Simulation summary

## PtTe₂, nanosheet
GGA-PBE results
lowest zone-center optical phonon frequency (negative if imaginary): 126.1 1/cm

## Rh (P6₃/mmc)
r2SCAN meta-GGA results
lowest zone-center optical phonon frequency (negative if imaginary): 91.35 1/cm

## BO₄V (I-4), ε_[110] = +0.8%, uniaxial
GGA-PBEsol results
lowest zone-center optical phonon frequency (negative if imaginary): 74.60 1/cm
average ε_∞: 3.543
zero-frequency electronic refractive index (directional average): 1.882

## ordered Ta₀.₅Nb₀.₅P (P-6m2), under 4 GPa pressure
GGA-PBE results
lowest zone-center optical phonon frequency (negative if imaginary): 187.3 1/cm

## CaO₆PbSn₂ (P4/mmm)
r2SCAN meta-GGA results
lowest zone-center optical phonon frequency (negative if imaginary): -121.8 1/cm

## GaSe, sheet
r2SCAN meta-GGA results
remark: doubtful
lowest zone-center optical phonon frequency (negative if imaginary): 57.14 1/cm

## ordered W₀.₅Mo₀.₅Se₂, nanosheet
GGA-PBEsol results
lowest zone-center optical phonon frequency (negative if imaginary): 102.7 1/cm

## CHfN₂Ti₂ (P3m1)
SevenNet-l3i5 (machine-learned potential) results
lowest zone-center optical phonon frequency (negative if imaginary): 129.2 1/cm

## Al₃B₃N₅Sb (Cm)
PET-MAD-S 1.6 (machine-learned potential) results
lowest zone-center optical phonon frequency (negative if imaginary): -102.6 1/cm

## ordered NaTa₀.₅Nb₀.₅O₃ (R-3)
SevenNet-l3i5 (machine-learned potential) results
lowest zone-center optical phonon frequency (negative if imaginary): -118.1 1/cm

## AlCl₂P₂Sb (P2/m)
SevenNet-l3i5 (machine-learned potential) results
remark: doubtful: it relaxed to a cell whose proportions differ from the given one's by over 8%
lowest zone-center optical phonon frequency (negative if imaginary): -56.05 1/cm

## HfOSe (F-43m)
GGA-PBE results
lowest zone-center optical phonon frequency (negative if imaginary): -120.5 1/cm

## GeTe, sheet, +2% biaxial strain in its plane
GGA-PBEsol results
lowest zone-center optical phonon frequency (negative if imaginary): 56.51 1/cm

## AlIn₂N₃ (P-3m1)
GGA-PBE results
lowest zone-center optical phonon frequency (negative if imaginary): 108.5 1/cm

## ordered AlP₀.₂₅As₀.₇₅ (Cm), -1.5% (001) biaxial strain
GGA-PBEsol results
lowest zone-center optical phonon frequency (negative if imaginary): 66.63 1/cm
average ε_∞: 9.212
zero-frequency electronic refractive index (directional average): 3.035

## GeO₄Zr (I-4m2)
SevenNet-0 (machine-learned potential) results
lowest zone-center optical phonon frequency (negative if imaginary): 126.2 1/cm